Calculated properties

HSE06 on r2SCAN+rVV10 geometries run on Sc-substituted wurtzite Zn₀.₆₇Mg₀.₃₃O (cation-site fraction 4.17%) with compensating cation vacancies (cation-site fraction 2.08%), fully relaxed, one Zn₂₉Mg₁₆Sc₂O₄₈ SQS, uniform switching through the layered hexagonal (P6_3/mmc) structure (remark: not checked against measurements) finished: switching barrier = 39.4 meV per formula unit
r2SCAN+rVV10 run on wurtzite AlN containing 4.17 at.% iron relative to total cations, unstressed, one Al₄₆Fe₂N₄₈ SQS, +P to −P along the lowest unconstrained path located, 48 f.u. switched (remark: not checked against measurements) finished: switching barrier = 92.8 meV per formula unit
r2SCAN+rVV10 run on Ge,Ce-codoped polar orthorhombic Hf₀.₅Zr₀.₅O₂ (Pca2₁) with 3.12% Ge and 3.12% Ce on the cation sites, no applied stress, Hf₁₅Zr₁₅GeCeO₆₄ quasirandom supercell (one configuration), homogeneous reversal via polar-spacer layer interchange (remark: not checked against measurements; another path to the same state is lower) finished: switching barrier = 77.6 meV per formula unit
r2SCAN meta-GGA run on polar o-HfO₂ co-doped with cation-site Gd (12.5%) and anion-site F (6.25%), unstressed, one Hf₂₈Gd₄O₆₀F₄ SQS, +P to −P along the lowest unconstrained path located, 32 f.u. switched (remark: not checked against measurements) finished: switching barrier = 62.9 meV per formula unit
DFT-LDA run on polar orthorhombic (Pca21) ZrO2 with Ga on 6.25% of the cation sites and compensating vacancies on 1.56% of the O sites, (001) film at -1% biaxial strain, one quasi-random Zr30Ga2O63 cell, uniform polarization reversal with the polar and spacer layers swapping roles (remark: not checked against measurements) finished: switching barrier = 32.6 meV per formula unit, energy of the reversed state relative to the start, with the dopants left in place = 28.8 meV per formula unit, spontaneous polarization (half the charge switched along c) = 48.3 μC/cm²
DFT-LDA run on Hf₀.₅Zr₀.₅O₂:Sr (Pca2₁, 3.12% cation-site substitution, 1.56% of O sites vacant for charge balance), (111) film, -2% biaxial strain, Zr₁₆Hf₁₅SrO₆₃ SQS cell, homogeneous polarization switching with polar and spacer layers interchanged (remark: not checked against measurements) finished: switching barrier = 46.0 meV per formula unit, energy of the reversed state relative to the start, with the dopants left in place = 34.0 meV per formula unit, spontaneous polarization (half the charge switched along c) = 53.5 μC/cm²
r2SCAN meta-GGA run on Hf₀.₂₅Zr₀.₇₅O₂:Y (Pca2₁, 6.25% cation-site substitution, 1.56% of O sites vacant for charge balance), unstressed, one Zr₂₃Hf₇Y₂O₆₃ SQS, +P to −P along the lowest unconstrained path located, 32 f.u. switched (remark: not checked against measurements) finished: switching barrier = 31.8 meV per formula unit
DFT-LDA run on AlN (wurtzite), Ca content 8.33% and Zr content 8.33% of cation sites, uniform switching path through layered-hexagonal, (0001) film, ε_biax = -1%, one quasirandom Al₄₀Ca₄Zr₄N₄₈ cell (remark: not checked against measurements) finished: switching barrier = 395.8 meV per formula unit, energy of the reversed state relative to the start, with the dopants left in place = 16.1 meV per formula unit, spontaneous polarization (half the charge switched along c) = 128.4 μC/cm²